Simulation summary

Compound	Symmetry	Case	Theory	Remark	Surface energy referenced to the bulk and molecular H2 [J/m²]
(11-20) ordered Ge0.25Si0.75 surface	R3m, #160	3.9 Å thick hydrogen-passivated film	SevenNet-l3i5 (machine-learned potential)	-	0.171
(311) diamond-cubic germanium surface	-	7.0 Å thick hydrogen-passivated film	PET-OMat-S (machine-learned potential)	-	0.386
(11-20) SnSi2Ge3 surface	P3m1, #156	4.1 Å thick hydrogen-passivated film	LDA	doubtful: it includes the strain energy of another functional's geometry	0.069
(001) SnGeSi surface	C2/m, #12	10.6 Å thick hydrogen-passivated film	PBE+D3(BJ)	doubtful: it includes the strain energy of another functional's geometry	0.746
(010) ordered Sn0.25Si0.75 surface	Fmm2, #42	4.8 Å thick hydrogen-passivated film	PET-MAD-S 1.6 (machine-learned potential)	-	0.372
(100) ordered Sn0.25Ge0.75 surface	Pmn2_1, #31	6.3 Å thick hydrogen-passivated film	PBE	-	0.360
(10-10) ordered Ge0.75Si0.25 surface	P6_3mc, #186	3.4 Å thick hydrogen-passivated film	LDA	doubtful: it includes the strain energy of another functional's geometry	0.121
tin silicide SnSi5	I-4m2, #119	(100) surface, 5.9 Å thick hydrogen-passivated film	PET-MAD-S 1.6 (machine-learned potential)	-	0.260
(001) diamond cubic silicon surface	Fd-3m, #227	9.6 Å thick hydrogen-passivated film	LAK	doubtful: it includes the strain energy of another functional's geometry	0.363
(001) α-tin surface	-	10.0 Å thick hydrogen-passivated film	PBE	-	0.649
(10-10) 4H-silicon carbide surface	P6_3mc, #186	8.0 Å thick hydrogen-passivated film	PBE	-	-0.067
SiSn	P3m1	(11-20) surface, 8.5 Å film, hydrogen-capped	LDA	doubtful: it includes the strain energy of another functional's geometry	-0.026